First-principles data

C10H6N4O4 in Fmmm; HSE06+D3(BJ); lowest optical phonon at the zone centre (negative if imaginary) 84.20 cm⁻¹
CuAgCdGeSe₂Te₂ in P1; PET-MAD-S 1.6 (machine-learned potential); lowest optical phonon at the zone centre (negative if imaginary) 37.58 cm⁻¹
SnZnSe₂ (tin zinc selenide) in P4/mmm; PBEsol; lowest optical phonon at the zone centre (negative if imaginary) -54.43 cm⁻¹
Rb2O8IBr in I-4m2; MACE-MPA-0+D3(BJ) (machine-learned potential); lowest optical phonon at the zone centre (negative if imaginary) -55.75 cm⁻¹
intermetallic UPd₂Sn₃ in P6/mmm; PET-OMat-S (machine-learned potential) (remark: not the ground state); lowest optical phonon at the zone centre (negative if imaginary) -64.08 cm⁻¹
intermetallic NbZnCd₂In₃ in C2/m; PBEsol; lowest optical phonon at the zone centre (negative if imaginary) 13.91 cm⁻¹
intermetallic SrHg₂Sn₂ in P2₁/m; PET-OMat-S (machine-learned potential); lowest optical phonon at the zone centre (negative if imaginary) 10.60 cm⁻¹
ZrCo2Sb in P63/mmc; PBEsol; lowest optical phonon at the zone centre (negative if imaginary) 95.89 cm⁻¹
WMo₂NbO₈ (tungsten molybdenum niobium oxide) in P2/m; PET-MAD-S 1.6 (machine-learned potential); lowest optical phonon at the zone centre (negative if imaginary) 92.56 cm⁻¹
C₂₂F₁₄ in C2/m; r2SCAN+D3(BJ); lowest optical phonon at the zone centre (negative if imaginary) 24.73 cm⁻¹
FeCo9Pt2 in P3m1; PET-OMat-S (machine-learned potential); lowest optical phonon at the zone centre (negative if imaginary) 30.23 cm⁻¹
CoPd₂Sb₈ (cobalt palladium antimonide) in P1̄; SevenNet-0 (machine-learned potential) (remark: doubtful: it relaxed to a cell whose proportions differ from the given one's by over 8%); lowest optical phonon at the zone centre (negative if imaginary) 36.90 cm⁻¹
intermetallic MnFe₂Co in I4/mmm; MEAM (force field); lowest optical phonon at the zone centre (negative if imaginary) 169.5 cm⁻¹
intermetallic NbMoCo in I4mm; r2SCAN; lowest optical phonon at the zone centre (negative if imaginary) 133.2 cm⁻¹
YInHf₂O₇ (yttrium indium hafnium oxide) in Imma; SevenNet-l3i5 (machine-learned potential); lowest optical phonon at the zone centre (negative if imaginary) -89.05 cm⁻¹
Ta₂Sn₂S₇Se in P3m1; rVV10; lowest optical phonon at the zone centre (negative if imaginary) 17.78 cm⁻¹